Calculated properties

TM predicts that TiAgAuGa intermetallic in P4/nmm has a magnetic moment of 0.24 μB/atom.

HSE gives Bi2MoO6 (bismuth molybdenum oxide) in P42/mnm a theoretical widest gap near the Fermi level of 1.653 eV and a theoretical gap between filled and empty levels of 1.653 eV. When Bi2MoO6 (Pca21) is measured, the optical gap is 2.77 eV (indirect-gap Tauc analysis, UV-Vis DRS Tauc plot).

MACE-MPA-0 (machine-learned potential) gives Ca4Cd3CuO8 (calcium cadmium copper oxide) in I4/mmm a highest zone-centre vibration of the computed cell of 649.6 cm⁻¹.

HSE gives La5Ru3Ga2 intermetallic in I213 a theoretical gap between filled and empty levels of 0.000 eV.

r2SCAN+D3(BJ) predicts that zirconium on the titanium site (Zr_Ti) in Ti2NbVO8 (titanium niobium vanadium oxide) in Immm (site fraction 1/8) has a net spin moment of the cell of 8 μB and a largest spin moment on one atom of 1.549 μB.

r²SCAN gives Al5Cu2NiCoRu in Amm2 a Poisson's ratio (Hill average) of 0.270, a longitudinal speed of sound in a polycrystal of 6.682 km/s, a transverse speed of sound in a polycrystal of 3.751 km/s and an elastic Debye temperature of 536.2 K.

HSE gives the (100) surface plane of SrIn2Bi intermetallic in Pmmn (9.7 Å slab) (remark: doubtful: it includes the strain energy of another functional's geometry) a surface energy of 0.39 J/m2.

r²SCAN predicts that the (100) surface plane of RhNi3 intermetallic in Pmmn (8.2 Å slab) has a mean distance to the nearest neighbour of 2.488 Å, a distance between the film's outermost nuclei of 6.128 Å and a shortest distance between two atoms of 2.483 Å.

r²SCAN gives a neutral vacant sodium site (Va_Na) in RbNaO (rubidium sodium oxide) in P4/nmm (cell size N_atoms = 24) a net spin moment of the cell of 1 μB and a largest spin moment on one atom of 0.177 μB.

r²SCAN predicts that Nb2WMo8 intermetallic in C2/m has a volume of 16.0 Å³/atom.

GGA-PBEsol predicts that a neutral Cu vacancy in Ac2CoCuO6 in C2/m (40-atom cell) has a mean outward shift of the defect site's first shell of neighbours of 0.095 Å and a largest shift of a host atom of 0.148 Å.

PBEsol+DMFT predicts that the (110) surface plane of NbRhSb (niobium rhodium antimonide) in F-43m (4.3 Å slab) has a largest lasting moment of a d shell in the paramagnet of 0.421 μB, a largest instantaneous moment of a d shell of 1.810 μB and a mass enhancement of the quasiparticles of 1.301.

r²SCAN predicts that the (10-10) surface plane of CoNi2Ga6 intermetallic in P-3m1 (13.8 Å slab) has a density of states within about 0.2 eV of the Fermi level of 0.521 states/eV per atom.

r²SCAN gives a (10-10) thin film of K2AlF6 (potassium aluminum fluoride) (roughly 10 angstroms thick, using the ordered phase's crystallographic axes, outermost potassium atoms replaced by cesium) a density of states within about 0.2 eV of the Fermi level of 1.503 states/eV per atom.

r²SCAN predicts that Hf3TaNb2C6 (hafnium tantalum niobium carbide) in C2/m has a lattice constant a of 5.567 Å, a lattice constant b of 9.645 Å, a lattice constant c of 5.584 Å, a density of 11.44 g/cm³, a mean distance to the nearest neighbour of 2.257 Å and a β of the conventional cell of 109.4 °.

HSE predicts that a neutral Cd vacancy (next to 1 S and 3 Se) in Cd2Hg2SSe3 in Pm (32-atom cell, from the pure elements) (remark: doubtful: it includes the strain energy of another functional's geometry) has a formation energy of 4.17 eV.

WC gives the Al2In3P3As2 (100) surface in Imm2 (8.2 Å slab) a theoretical band gap of 1.09 eV.

r²SCAN predicts that neutral interstitial lithium (Li_i) in BiCa4Te2I in I4/mmm (supercell size: 32 atoms, reference: pure elements) (remark: doubtful: it includes the strain energy of another functional's geometry) has a formation energy of 0.77 eV.

HSE gives TaNbC2 (tantalum niobium carbide) in P4/nmm a theoretical band gap of 0.00 eV.

optPBE-vdW predicts that the (010) surface plane of CsK2Cl3 (cesium potassium chloride) in Immm (13.1 Å slab) has a theoretical smallest direct gap of 4.448 eV.

HSE predicts that a neutral Ag-on-Al antisite (next to 4 Ag and 8 Al) in Ag3Al5 in P2/m (32-atom cell) has a density of states within about 0.4 eV of the Fermi level of 0.272 states/eV per atom.

r²SCAN predicts that Be2SiGePSbAs2 in P1 (remark: doubtful: the gap is so narrow that the bands may be inverted) has a hole mass (harmonic mean over directions) of 0.229 m_e.

r²SCAN predicts that a neutral Na vacancy (site 1 of 2) in Na3GaF6 in R-3 (30-atom cell, from the pure elements) has a formation energy of 7.08 eV.

r²SCAN predicts that zinc on the tin site (Zn_Sn) in TiRhCoSn intermetallic in F-43m (site fraction 1/8) (remark: not the ground state) has a density of states within about 0.4 eV of the Fermi level of 0.286 states/eV per atom, a spin polarisation near the Fermi level of 82.73 %, a net spin moment of the cell of 14 μB and a largest spin moment on one atom of 1.586 μB.

GGA-PBEsol predicts that strontium on the yttrium site (Sr_Y) (site 1 of 2) in Y6PAs5 in C2/m (site fraction 1/18) has a density of states within about 0.4 eV of the Fermi level of 0.185 states/eV per atom.

r2SCAN+SOC predicts that bismuth on the vanadium site (Bi_V) in VSi2 (vanadium silicide) in P3212 (site fraction 1/9) has a density of states within about 0.4 eV of the Fermi level of 0.402 states/eV per atom.

HSE predicts that Ta2Nb3Au in Cmmm has a theoretical band gap of 0.00 eV.

r²SCAN predicts that zirconium on the titanium site (Zr_Ti) in TiTaN (titanium tantalum nitride) in P3m1 (25% Zr substitution) has a density of states within about 0.4 eV of the Fermi level of 0.306 states/eV per atom.

r2SCAN-L gives Bi substituting for Zr in Hf3ZrS7Te in P3m1 (1 in 4) (remark: doubtful: it includes the strain energy of another functional's geometry) a substitution energy of 4.25 eV.

HSE gives the (010) surface plane of Li2O (lithium oxide) in Pnma (9.3 Å slab) a surface energy of 0.84 J/m2.

GGA-PBEsol predicts that cadmium on the manganese site (Cd_Mn) in MnFe7 intermetallic in I4/mmm (site fraction 1/4) has a density of states within about 0.4 eV of the Fermi level of 1.054 states/eV per atom, a spin polarisation near the Fermi level of 29.80 %, a net spin moment of the cell of 61.51 μB and a largest spin moment on one atom of 2.385 μB.

PET-OMat-S (machine-learned potential) gives Ta2Ti3Ru7 in P3m1 a bulk modulus of 220 GPa.